DFT results

| Compound | Case | Theory | Remark | Result |
|---|---|---|---|---|
| CO/C49-TiSi2(021) (Si-terminated, a < c < b) | - | RPBE//rev-vdW-DF2 | the same calculation in rev-vdW-DF2 missed its lab check | adsorption energy (negative if bound) -0.69 eV; formation energy (against CH4(g), H2O(g) and H2(g)) 2.03 eV |
| gas-phase reaction Co(acac)2 + HF → CoF(acac) + Hacac | acac: acetylacetonato | r2SCAN-D4//PBE0-D3(BJ) | not checked against measurements | reaction enthalpy at 298 K 73.8 kJ/mol |
| H interstitial defect in a low-density amorphous InGaZnO4 network (5.53 g cm⁻³) | structure 8, 168 atoms per cell, EF = EC, μ = ½E(H2) | DD-PBE0 | a learned potential made the glass; not checked against measurements; includes a lasting rearrangement of the glass | formation energy at the most stable site (charge -1, as a hydroxyl beside two trapped electrons) -0.84 eV |
| bare (-111) surface of monoclinic HfO2 | Si atom (in C3H9Si; bonded to 3 C, and to O of the surface) of reacted SiMe3(NHSiMe3) (split into C3H9Si (on O) and C3H10NSi (on Hf)), at a coverage of 0.76/nm² | r2SCAN ΔSCF on r2SCAN+rVV10 geometries | not checked against measurements; other products may be lower | core-level Si 2p3/2 binding-energy shift (relative to Si bonded to N and 3 C in gaseous SiMe3(NHSiMe3)) 0.26 eV; initial-state part of the Si 2p3/2 shift (relative to Si bonded to N and 3 C in gaseous SiMe3(NHSiMe3)) 1.20 eV; final-state (screening) part of the Si 2p3/2 shift (relative to Si bonded to N and 3 C in gaseous SiMe3(NHSiMe3)) -0.94 eV |
| gas-phase dissociative electron attachment e⁻ + MoCp2(OH)2 → MoCp2(OH) + OH⁻ | - | PBE0-D3(BJ)//ωB97X-D3(BJ) | not checked against measurements | thermochemical threshold energy at 0 K 1.30 eV |
| tetragonal (P42/nmc) Hf0.5Zr0.5O2 with Ca on 3.12% of the cation sites and compensating vacancies on 1.56% of the O sites | clamped to the polar phase's (111) plane at -3% biaxial strain, in its own lowest orientation, one quasi-random Zr16Hf15CaO63 cell | r2SCAN+rVV10 | this method missed its lab check; the tetragonal cell is distorted, and is tetragonal only on average | mean static permittivity (at fixed strain) 21.8; static permittivity normal to the film (at fixed strain, with its fourfold axis at about 55° to the film's normal) 18.4; lowest principal static permittivity (at fixed strain) 16.5; middle principal static permittivity (at fixed strain) 20.8; highest principal static permittivity (at fixed strain) 28.0 |
| CF2I⁺ formation from an isolated CF2ICF2I molecule (e⁻ + CF2ICF2I → CF2I + CF2I⁺ + 2e⁻) | parent molecule: tetrafluoro-1,2-diiodoethane | ωB97M-V//ωB97X-D3(BJ) | - | thermochemical threshold energy at 0 K 11.72 eV |
| clean Ru(0001) vs. amorphous Ta2O5 with 4.7 OH/nm² | initial uptake of bis(ethylcyclopentadienyl)ruthenium after the inhibitor butylphosphonic acid (100 Pa; a layer with a one-molecule gap in each cell wherever it stays), precursor supplied at 10 Pa | transition-state theory on r2SCAN+rVV10 (no better than guessing on published processes) | this method missed its lab check on sticking probabilities; first steps on ideal surfaces, not a film's selectivity; one patch of a glass that a learned potential made; the slab has a lower form; this approach missed its lab check on selectivity; uptake on Ru(0001) is rough; uptake on Ta2O5 is rough | log10 of the uptake rate on Ru(0001) over that on Ta2O5 (150 °C) 1.8; log10 of the uptake rate on Ru(0001) over that on Ta2O5 (250 °C) 0.2 |